| formula | symmetry | case | lab value | method | remark | result |
|---|---|---|---|---|---|---|
| sodium ferrite | C2/m | Ni_{Fe} defect, 1 in every 8 substituted | - | PBEsol | - | cell length a 5.386 Å; cell length b 2.896 Å; length of lattice vector c 5.583 Å; doped-site bond distance d_avg, averaged over the 6 nearest neighbours 2.067 Å; atomic volume change ΔΩ/Ω0 -1.065 % |
| TiWO5 (100) | Pmn21 | 3.8 Å thick | - | PBEsol | - | surface energy per unit area 0.5 J/m^2 |
| scheelite-type yttrium arsenate (001) | - | 8.4 Å thick | - | vdW-DF | doubtful: it includes the strain energy of another functional's geometry | surface energy per unit area 0.9 J/m^2 |
| cobalt(II) iodide | P-3m1 | sheet, layer count 4 | - | LDA (VWN) | - | D(E) averaged from about 0.2 eV below to about 0.2 eV above EF 0.894 states/eV per atom; DOS spin polarization near EF 88.78 %; largest local magnetic moment (spin contribution) 0.867 Bohr magnetons |
| In5GaTe4Se2 | - | sheet | - | PBE+rVV10L | - | electron affinity (EA) 3.9 eV |
| L11 NiCu | - | V_{Cu}^{0} defect, 32-atom cell, Cu-rich growth conditions | - | PBEsol | - | energy of formation 1.5 eV |
| ScInGaN3 | P3m1 | - | - | PET-OMat-S (machine-learned potential) | - | Voigt–Reuss–Hill shear modulus 83.61 GPa; E_VRH 217.0 GPa; elastic tensor component C11 326.8 GPa; elastic tensor component C12 134.9 GPa; elastic tensor component C13 85.14 GPa; elastic tensor component C33 345.8 GPa |
| SnPbSi4Ge6 | Pm | neutral Ge vacancy (site 6 of 6), 24-atom cell, from the pure elements | - | PBE | - | energy of formation 2.1 eV |
| Pb2SO | - | sheet | - | LAK | - | computed bandgap energy 1.5 eV |
| orthorhombic silicon diselenide | Ibam | V_{Se}^{0} defect, 36-site supercell | undoped SiSe2 (phase not stated): band gap 2.4 eV | HSE06@PBE | - | computed largest gap near EF 2.594 eV; computed electronic gap between occupied and empty levels 2.594 eV |
| NaSbO2 | C2/c | - | - | r²SCAN | - | formation energy -1.7 eV/atom |
| w-aluminum nitride (10-10) | - | 8.1 Å thick | - | BLYP | doubtful: it includes the strain energy of another functional's geometry | surface energy per unit area 2.2 J/m^2 |
| defect chalcopyrite ZnGa2S4 | I-4 | Cd substituting for Zn, 1 in 5 | - | HSE06@PBE | - | computed largest gap near EF 3.409 eV; computed electronic gap between occupied and empty levels 3.409 eV |
| Li5Al4 | P-3m1 | (11-20) surface, 8.9 Å film | - | r²SCAN | - | work function Φ 4.0 eV |
| ordered PbZr0.5Ti0.5O3 | Pmm2 | Sb_{Pb} defect, 1 in every 8 substituted | - | r²SCAN | - | computed largest gap near EF 2.622 eV; computed electronic gap between occupied and empty levels 0.000 eV |
| zincblende gallium phosphide | F-43m | Si_{P} defect, 1 in every 16 substituted | - | PET-OMat-S (machine-learned potential) | - | ΔE_sub 1.5 eV |